{"formula": "adsorbed H₂ on Mo(321) (cyclopentadienyl precoverage 2.4 nm⁻²)", "case": "A = 1.67 nm²", "xc": "optB88-vdW//rev-vdW-DF2", "remark": "the same calculation in rev-vdW-DF2 missed its lab check on clean surfaces; it may split as it lands; the layer has a lower arrangement that the search missed; the clean surface's cell may differ in width", "change in adsorbate binding energy from the clean surface (positive = weakened, negative = strengthened) [eV]": -0.01}